DFT results

Ag2ZnSiSSe3 in Cm, -2.4% (100) biaxial strain, out-of-plane dimension fixed
functional: PET-OMAD-S (machine-learned potential)
E_strain: 12.13 meV atom⁻¹
mean in-plane stress σ∥ (positive = tensile): -3.756 GPa

Hf2CS MAX phase in P63/mmc
functional: r2SCAN meta-GGA
phonon-limited basal-plane resistivity at 300 K: 11.77 uOhm cm
c-axis ρe-ph at 300 K: 23.73 uOhm cm
λep: 0.154
electronic mean free path at T = 300 K: 22.01 nm